Calculated properties

## triclinic C10H10HgI2N4 in P-1, No. 2
r2SCAN+rVV10 results
principal EFG component V_zz at the Hg site: -22.2 ×10²¹ V/m²
quadrupole asymmetry parameter for mercury: 0.98
size of the Hg NMR quadrupolar coupling C_Q: 207 MHz
frequency of the uppermost Hg NQR line: 119 MHz

## Cd(0001) on SnO(001) (litharge structure)
r2SCAN+rVV10 results
interfacial spacing d: 3.32 Å

## quartz-type GeO2, vacant oxygen site adjacent to a vacant oxygen site
r²SCAN results
metastable (+/0) charge transition level above the VBM: 1.33 eV

## 21R-SiC in R3m
r²SCAN results
hole polaron coupling constant (Froehlich alpha): 0.610
E_bind of the hole polaron: 74 meV

## tetragonal AgK4Br6 in P4/mnc, No. 128
r2SCAN+rVV10 shifted to the HSE06 gap results
α_dir(589 nm): 19 per μm

## orthorhombic PO2F in P2_12_12_1, No. 19
r2SCAN+rVV10 results
vibrational free energy F_vib at T = 600 K: -9 meV/atom

## triclinic Zn2HgCs2Br6 in P-1, No. 2
r2SCAN+rVV10 results
principal EFG component V_zz at the Hg site: -5.50 ×10²¹ V/m²
quadrupole asymmetry parameter for mercury: 0.66

## tetragonal PtRhYSi2 in P4/nmm, No. 129
r²SCAN results
principal EFG component V_zz at the Rh site: -0.43 ×10²¹ V/m²
principal EFG component V_zz at the Pt site: 2.05 ×10²¹ V/m²
quadrupole asymmetry parameter for platinum: 0.00

## C2/m tantalum diantimonide (001)/R-3m boron(10-11)
r2SCAN+rVV10 results
remark: this method failed a lab check: work of separation
work of separation per unit area: 3.25 J/m^2

## orthorhombic Zn8AgPt4 in Pmm2, No. 25
r²SCAN results
principal EFG component V_zz at the Ag site: -1.73 ×10²¹ V/m²
quadrupole asymmetry parameter for silver: 0.52

## VPd6Ag in P4/mmm
r2SCAN+SOC results
V orbital magnetic moment (spin quantization axis along c): 0.022 Bohr magnetons
orbital moment μ_L of V for spins parallel to the a axis: 0.021 Bohr magnetons

## hexagonal Ta6Ba3Si4O26 in P-62m, No. 189, T/K = 600
r²SCAN results
median heat-carrier speed: 2.5 km s⁻¹

## PbFI on BiClTe
r2SCAN+rVV10 results
dipole-induced potential step at the interface: -0.058 eV

## Ti2Rh5Au in Pbam
r²SCAN results
size of the Au NMR quadrupolar coupling C_Q: 87.7 MHz
frequency of the uppermost Au NQR line: 44.4 MHz

## rhombohedral RhCo3Ti4 in R-3m, No. 166
r2SCAN+SOC results
Rh orbital magnetic moment (spin quantization axis along c): 0.013 Bohr magnetons
orbital moment μ_L of Rh for spins parallel to the a axis: 0.013 Bohr magnetons

## Gd3Ir in Pnma, 193Ir Mössbauer spectrum
r²SCAN results
Ir quadrupole splitting: 3.86 mm/s
principal EFG component V_zz at the Ir site: 23.9 ×10²¹ V/m²
quadrupole asymmetry parameter for iridium: 0.54

## Mn2As2O7 in C2/m
r2SCAN+SOC results
MCA constant: 0.036 MJ/m³
anisotropy energy E_ani: 0.016 meV per magnetic atom

## CoAu2Zn5 in I4/mmm, 197Au Mössbauer spectrum
r²SCAN results
Au quadrupole splitting: -0.50 mm/s
principal EFG component V_zz at the Au site: -4.72 ×10²¹ V/m²
quadrupole asymmetry parameter for gold: 0.02

## monoclinic KCsF3 in P2_1/m, No. 11
r2SCAN shifted to the HSE06 gap results
Abbe number: 13

## tetragonal Zn2CaBa2 in P4/mbm, No. 127
r²SCAN results
magnetic moment per atom: 0.0 μB/atom

## rhombohedral RbSn2P3O12 in R-3, No. 148, carbon substituting for oxygen, Wyckoff site 18f, x = 0.04, y = 0.22, z = 0.2
r2SCAN with HSE06 band edges results
unpaired electron number in the q = 0 state: 0.00

## cubic NbGaBa2O6 in Fm-3m, No. 225, vacant oxygen site
r2SCAN with HSE06 band edges results
(0/−) charge transition level below the CBM: 0.52 eV

## orthorhombic Ga2CoSm in Cmmm, No. 65
r²SCAN results
spin-wave velocity along the fastest direction: 170 km s⁻¹

## trigonal CrHgIO6 in P312, No. 149
r2SCAN+SOC results
orbital moment μ_L of Cr for spins parallel to [0 0.02 1]: -0.026 Bohr magnetons
orbital moment μ_L of Cr for spins parallel to [0 1 −0.02]: -0.025 Bohr magnetons

## orthorhombic Cu2TlO2 in Imma, No. 74, T/K = 300
r²SCAN results
phonon frequency below which 50% of the heat is carried for a grain size of 100 nm: 88 cm-1
phonon frequency below which 90% of the heat is carried for a grain size of 100 nm: 271 cm-1

## trigonal MoCeF6 in P312, No. 149
r2SCAN+U shifted to the HSE06 gap results
RI at 589 nm (polarization ⊥ c): 1.50
refractive index at 589 nm for light polarized along c: 1.52

## tetragonal AuPdVTa in P4mm, No. 99
r²SCAN results
principal EFG component V_zz at the Au site: -15.5 ×10²¹ V/m²
quadrupole asymmetry parameter for gold: 0.11
size of the Au NMR quadrupolar coupling C_Q: 205 MHz
frequency of the uppermost Au NQR line: 103 MHz

## orthorhombic AuTi3C in Cmcm, No. 63
r²SCAN results
principal EFG component V_zz at the Au site: 26.0 ×10²¹ V/m²
quadrupole asymmetry parameter for gold: 0.46
size of the Au NMR quadrupolar coupling C_Q: 344 MHz
frequency of the uppermost Au NQR line: 178 MHz
quadrupole asymmetry parameter for carbon: 0.01

## orthorhombic Sn2La5Si in Pbam, No. 55
r²SCAN results
magnetic ordering (Curie) temperature: 270 K
T_MFA: 378 K
Curie–Weiss temperature: 378 K
magnon bandwidth: 372 meV
magnon stiffness: 704 meV Å²
exchange stiffness coefficient: 2.8 pJ/m

## triclinic W2CuYO8 in P-1, No. 2, niobium substituting for tungsten
r2SCAN with HSE06 band edges results
remark: further charges may be stable
(0/−) charge transition level above the VBM: 0.71 eV
(0/−) charge transition level below the CBM: 1.66 eV

## tetragonal CaSr2PN in P4/mmm, No. 123, holes in the valence band
HSE06+SOC results
thermopower at 900 K for a doping level of 1e+18 cm⁻³: 612 μV K⁻¹
thermopower at 900 K for a doping level of 1e+19 cm⁻³: 421 μV K⁻¹
thermopower at 900 K for a doping level of 1e+20 cm⁻³: 235 μV K⁻¹
thermopower at 900 K for a doping level of 1e+21 cm⁻³: 97 μV K⁻¹

## orthorhombic Ga2InN3 in Cmc2_1, No. 36, europium substituting for indium, chemical potentials set by the host's decomposition products
r2SCAN with HSE06 band edges results
ΔE_f(q = 0) with the Fermi energy at the VBM: 1.05 eV